Calculated properties

compound; symmetry; functional; result; experiment
orthorhombic AgAl3As2Te2; Cmm2; r2SCAN+rVV10; "ρ 4.71 g/cm³; atomization energy per atom 3.59 eV atom⁻¹"; -
brownmillerite Ca2Al2O5; -; r²SCAN; "ρ 3.51 g/cm³; ΔE vs. competing phases -1 meV atom⁻¹; atomization energy per atom 6.15 eV atom⁻¹"; density 3480 kg/m³ (orthorhombic, prepared at 2500 MPa, X-ray density)
orthorhombic BaSrPb2O6; Pmc21; r2SCAN+rVV10; "ρ 8.07 g/cm³; ΔE vs. competing phases 9 meV atom⁻¹; atomization energy per atom 4.73 eV atom⁻¹"; -
orthorhombic TmZn2; Imma; r²SCAN; "ρ 8.81 g/cm³; ΔE vs. competing phases -48 meV atom⁻¹; total density of states (TDOS) at E_F 0.46 per eV per atom"; -
tetragonal BaAg2Sn2; I4/mmm; r²SCAN; "ρ 7.24 g/cm³; ΔE vs. competing phases -13 meV atom⁻¹; total density of states (TDOS) at E_F 0.35 per eV per atom"; density 7.47 g/cm³ (ThCr2Si2 type, X-ray density, X-ray diffraction)
orthorhombic Ca2Ge; Pnma; r²SCAN; "ρ 3.04 g/cm³; ΔE vs. competing phases -74 meV atom⁻¹; atomization energy per atom 3.41 eV atom⁻¹"; -
orthorhombic TaWSi; Pnma; r²SCAN; "ρ 14.13 g/cm³; ΔE vs. competing phases 62 meV atom⁻¹; atomization energy per atom 7.25 eV atom⁻¹; total density of states (TDOS) at E_F 0.53 per eV per atom"; -
2H-WSe2; P63/mmc; r2SCAN+rVV10; "ρ 9.15 g/cm³; ΔE vs. competing phases -614 meV atom⁻¹; atomization energy per atom 5.21 eV atom⁻¹"; density 9.32 g/cm³, cohesive energy 5.13 eV per atom (heats of formation)